Computed values

Formula	System	Method	Remark	Ga solution energy with β-Ga₂O₃ as the Ga source and monoclinic ZrO₂ as the sink [eV per Ga]	Change in the vacuum level difference across the slab relative to the undoped slab (surface closer to the dopants minus surface farther away) [eV]
unsupported (101) nanosheet comprising 6 cationic layers of t-ZrO₂ (P42/nmc)	planes indexed in a 3.6 Å × 3.6 Å × 5.2 Å cell, no surface passivation, 2 substitutional Ga (Zr site, top cation layer) and 1 vacant O site per 45 Å² cell	LDA on r2SCAN+rVV10 geometries	not checked against measurements	0.437	0.13